{"formula": "MgZr4N5", "sg": "I4/m", "xc": "r2SCAN", "reflectance contrast between polarisations at 633 nm [points]": 18}